Calculated properties

| compound | system | theory | ⟨Z*⟩ of Hf [e] | ⟨Z*⟩ of O [e] |
|---|---|---|---|---|
| o-HfO<sub>2</sub> (Pca2₁, polar) | (001)-oriented film, +3% biaxial strain | r2SCAN+rVV10 | 5.20 | -2.60 |